DFT results

La2Pb3 (No. 2); r²SCAN; theoretical density: 9.36 g/cm^3; energy above the lowest-energy combination of other phases: 2 meV/atom; E_coh: 3.98 eV/atom; total density of states (TDOS) at EF: 0.51 per eV per atom
P4S5 (P21), interstitial F; the study of a defect in DD-RSH-CAM (with r2SCAN+rVV10's lattice and size correction); DD-RSH-CAM donor transition level below the conduction band minimum: 1.99 eV; DD-RSH-CAM acceptor ionisation energy of the defect, measured from the valence band edge: 1.98 eV; DD-RSH-CAM depth of the defect's deepest level from the nearer band edge: 1.98 eV